Calculated properties

compound & symmetry & functional & E$_{form}$ [eV atom⁻¹] \\
\hline
YScBiTe & R3m & r2SCAN+rVV10 & -1.2 \\